DFT results

With r2SCAN+rVV10, we obtain for the reaction O-H* + HfI4 → O-HfI3* + HI (first ligand exchange) on hydroxylated α-Al2O3(0001) with 15.3 bridging OH/nm² (1.37 nm² surface cell) (remark: not checked against measurements) an energy of the separated products relative to the separated reactants of -1.51 eV, an overall reaction energy at the best site found, separated reactants to separated products of -2.09 eV, a reaction energy ΔE, separated reactants → adsorbed products (before desorption) of -1.93 eV and a desorption energy of the volatile product of 0.42 eV.

Calculations on a Ga atom (bonded to 4 O at 1.82 to 1.87 Å) (the 3rd highest in coupling of 3 such) in a-InGaZnO (In:Ga:Zn = 1:1:4) (melt-quench model no. 2, without defects) with LAK on r2SCAN geometries (remark: such values missed their lab check; a learned potential made the glass) yield a gallium-71 quadrupolar coupling C_Q of 9.9 MHz.